AgV [Pmma, orthorhombic] | DFT (PBEsol) | Poisson's ratio (Hill average) 0.376 | longitudinal speed of sound in a polycrystal 4.973 km/s | transverse speed of sound in a polycrystal 2.217 km/s | elastic Debye temperature 303.5 K
TaAsO5 [P4/n, tetragonal] | DFT (PBEsol) | Poisson's ratio (Hill average) 0.154 | longitudinal speed of sound in a polycrystal 4.905 km/s | transverse speed of sound in a polycrystal 3.136 km/s | elastic Debye temperature 442.8 K
NaCl-type rubidium hydride | r2SCAN meta-GGA | Poisson's ratio (Hill average) 0.211 | longitudinal speed of sound in a polycrystal 2.995 km/s | transverse speed of sound in a polycrystal 1.813 km/s | elastic Debye temperature 198.8 K
TaHf3P [Pm-3m, cubic] | DFT (PBEsol) | Poisson's ratio (Hill average) 0.284 | longitudinal speed of sound in a polycrystal 4.424 km/s | transverse speed of sound in a polycrystal 2.429 km/s | elastic Debye temperature 291.4 K
A15 SnZr3 | DFT (PBEsol) | Poisson's ratio (Hill average) 0.330 | longitudinal speed of sound in a polycrystal 4.726 km/s | transverse speed of sound in a polycrystal 2.382 km/s | elastic Debye temperature 285.8 K
AlMo3 [Immm, orthorhombic] | DFT (PBEsol) | Poisson's ratio (Hill average) 0.302 | longitudinal speed of sound in a polycrystal 6.518 km/s | transverse speed of sound in a polycrystal 3.469 km/s | elastic Debye temperature 466.8 K
NbVB2 [Amm2] | DFT (PBEsol) | Poisson's ratio (Hill average) 0.191 | longitudinal speed of sound in a polycrystal 9.142 km/s | transverse speed of sound in a polycrystal 5.651 km/s | elastic Debye temperature 858.2 K
CuZn2Pt [Cmmm, orthorhombic] | DFT (PBEsol) | Poisson's ratio (Hill average) 0.347 | longitudinal speed of sound in a polycrystal 4.510 km/s | transverse speed of sound in a polycrystal 2.181 km/s | elastic Debye temperature 308.0 K
AuSr2As [Fm-3m, cubic] | r2SCAN meta-GGA | Poisson's ratio (Hill average) 0.248 | longitudinal speed of sound in a polycrystal 3.548 km/s | transverse speed of sound in a polycrystal 2.055 km/s | elastic Debye temperature 224.7 K
SnRaO3 [Pm-3m, cubic] | DFT (PBEsol) | Poisson's ratio (Hill average) 0.234 | longitudinal speed of sound in a polycrystal 5.491 km/s | transverse speed of sound in a polycrystal 3.237 km/s | elastic Debye temperature 438.0 K
GaNbO4 [F-43m] | HSE06 hybrid DFT | Poisson's ratio (Hill average) 0.409 | longitudinal speed of sound in a polycrystal 6.947 km/s | transverse speed of sound in a polycrystal 2.722 km/s | elastic Debye temperature 314.9 K
MgAgPdPt [Pmmm, orthorhombic] | DFT (PBEsol) | Poisson's ratio (Hill average) 0.325 | longitudinal speed of sound in a polycrystal 4.444 km/s | transverse speed of sound in a polycrystal 2.264 km/s | elastic Debye temperature 303.2 K